YRuSb2 (P4/nmm) by PET-MAD-S 1.6 (machine-learned potential) -> lowest ω_opt(Γ) (< 0 if imaginary) 58.94 cm^-1